DFT results

Within one-shot HSE06 on r²SCAN+rVV10 orbitals and geometries, an unsupported 4-cation-layer slab model of the rutile (P42/mnm) TiO2 (110) surface (2×1 cell, with 1 H2O taken up on each face per 38 Å² cell) (remark: not checked against measurements; sensitive to the arrangement of H; one-shot gaps come out too wide in this compound; the k-mesh can miss a band edge) is found to have a bulk-referenced electron affinity (average of the two surfaces) of 3.23 eV. Within scalar-relativistic ωB97M-V, the Ta + Bi system (two neutral atoms in free space) (lowest electronic state found, head-on collision, by centre-of-mass energy) (remark: not checked against measurements; lacks spin-orbit coupling, which matters here) is found to have a minimum approach distance at an energy of 1 eV of 2.106 Å, a minimum approach distance at an energy of 3 eV of 2.017 Å, a minimum approach distance at an energy of 10 eV of 1.835 Å, a minimum approach distance at an energy of 30 eV of 1.597 Å and a minimum approach distance at an energy of 100 eV of 1.301 Å. Within r²SCAN, a Ga atom (bonded to 4 O at 1.85 to 1.94 Å) in amorphous InGaZnO4 with a low mass density of 5.24 g cm⁻³ (defect-free, quenched sample 2) (remark: such values missed their lab check; a learned potential made the glass) is found to have a ⁷¹Ga QCC (C_Q) of 17.5 MHz and a η (EFG) of 0.80. Within r²SCAN+rVV10//rev-vdW-DF2, the reaction MoO2(acac)2(g) + 1/6 O3(g) → Mo(s) + 7/2 CH3CHO(g) + 3 CO(g) (acac: acetylacetonate) (remark: this method missed its lab check, putting depositions too far uphill) is found to have a ΔE_elec of reaction of 5.94 eV, a free energy change of the reaction at 200 °C, 1 bar of each gas of 1.23 eV, a free energy change of the reaction at 300 °C, 1 bar of each gas of 0.35 eV and a free energy change of the reaction at 400 °C, 1 bar of each gas of -0.53 eV. Tricarbonyl(trimethylenemethane)ruthenium adsorbed on a full inhibitor layer of bis(dimethylamino)dimethylsilane (bound by SiMe2(NMe2)2 → SiC4H12N* + C2H6N*; 1.1 per nm²), less one molecule per cell, on bare TiN(100) (1.78 nm² cell) was studied in rev-vdW-DF2//r²SCAN+rVV10 (remark: not checked against measurements; its electronic state is in doubt; the adsorbed precursor has a lower state, perhaps behind a barrier), where its non-dissociative adsorption energy (negative if bound) equals -0.72 eV. an isolated Cu adatom on Cu(111) with in-surface Bi at a concentration of 1/4 ML was studied in r²SCAN+rVV10 (remark: not checked against measurements; the added element's arrangement is assumed), where its lowest hopping diffusion barrier equals 0.406 eV and its activation energy for adatom exchange with a surface atom equals 0.705 eV. gaseous N(CH3)3 was studied in PBE0-D3(BJ), where its electric dipole moment equals 0.52 D, its HOMO energy equals -6.18 eV, its calculated frontier orbital energy gap equals 6.02 eV, its zero-point energy (ZPE) equals 316.0 kJ/mol and its standard molar entropy at 298 K equals 287 J/(mol K). Within LDA, polar Pca2₁ Hf0.5Zr0.5O2 with cation-site fractions of 6.25% Ga and 6.25% Ta (stress-free, one quasi-random Hf14Zr14Ga2Ta2O64 cell, lowest unconstrained path found for polarization reversal in 32 formula units) (remark: not checked against measurements) is found to have a polarisation switching barrier of 28.9 meV per formula unit.